First-principles data

We ran DFT (PBEsol) on scandium diffusion along the (11-21)[1-100] symmetric tilt grain boundary in hexagonal close-packed ruthenium (remark: the same calculation in r2SCAN missed its lab check) and found that its E_m(Sc_Ru–V_Ru) along [1-100] is 1.99 eV and its E_m(Sc_Ru–V_Ru) along [11-2-6] is 1.99 eV.